First-principles data

* cubic Nb3HfP4 in Pm-3m: hybrid DFT (HSE06) longitudinal wave velocity of the polycrystalline aggregate 6.613 km s⁻¹, polycrystalline transverse sound velocity 3.823 km s⁻¹, Debye temperature derived from elastic moduli 497.8 K
* cubic Lu3MgO in Pm-3m: DFT (r2SCAN) longitudinal wave velocity of the polycrystalline aggregate 4.091 km s⁻¹, polycrystalline transverse sound velocity 2.438 km s⁻¹, Debye temperature derived from elastic moduli 292.8 K
* K3NaCu2As2 in Pm: DFT (PBEsol) longitudinal wave velocity of the polycrystalline aggregate 3.367 km s⁻¹, polycrystalline transverse sound velocity 1.814 km s⁻¹, Debye temperature derived from elastic moduli 204.7 K
* La2Sc3P4As in Imm2: DFT (PBEsol) longitudinal wave velocity of the polycrystalline aggregate 5.584 km s⁻¹, polycrystalline transverse sound velocity 3.083 km s⁻¹, Debye temperature derived from elastic moduli 365.2 K
* Co3AlGa2 in P-3m1: DFT (PBEsol) longitudinal wave velocity of the polycrystalline aggregate 6.204 km s⁻¹, polycrystalline transverse sound velocity 3.302 km s⁻¹, Debye temperature derived from elastic moduli 488.5 K
* cubic TiCa2GeO6 in Fm-3m: PET-OMat-S (machine-learned potential) longitudinal wave velocity of the polycrystalline aggregate 8.489 km s⁻¹, polycrystalline transverse sound velocity 4.882 km s⁻¹, Debye temperature derived from elastic moduli 719.9 K
* orthorhombic AlTa5 in Cmmm: DFT (PBEsol) longitudinal wave velocity of the polycrystalline aggregate 4.305 km s⁻¹, polycrystalline transverse sound velocity 2.058 km s⁻¹, Debye temperature derived from elastic moduli 266.4 K
* cubic MgPdPtZr in F-43m: SevenNet-0 (machine-learned potential) longitudinal wave velocity of the polycrystalline aggregate 3.868 km s⁻¹, polycrystalline transverse sound velocity 1.003 km s⁻¹, Debye temperature derived from elastic moduli 130.9 K
* cubic ZnPdZrMg in F-43m: PET-OMat-S (machine-learned potential) longitudinal wave velocity of the polycrystalline aggregate 4.817 km s⁻¹, polycrystalline transverse sound velocity 2.459 km s⁻¹, Debye temperature derived from elastic moduli 315.3 K
* orthorhombic Al9NbTi2 in Fmmm: hybrid DFT (HSE06) longitudinal wave velocity of the polycrystalline aggregate 8.286 km s⁻¹, polycrystalline transverse sound velocity 5.237 km s⁻¹, Debye temperature derived from elastic moduli 685.3 K
* orthorhombic Pt3SiGe in Cmcm: DFT (PBEsol) longitudinal wave velocity of the polycrystalline aggregate 4.388 km s⁻¹, polycrystalline transverse sound velocity 1.985 km s⁻¹, Debye temperature derived from elastic moduli 267.4 K
* Ba3SrMg4 in Im-3m: HSEsol longitudinal wave velocity of the polycrystalline aggregate 3.353 km s⁻¹, polycrystalline transverse sound velocity 2.043 km s⁻¹, Debye temperature derived from elastic moduli 197.2 K